* Zr3Tc3BeSi2 (P-62m): DFT (r2SCAN) ΔHf -0.70 eV atom⁻¹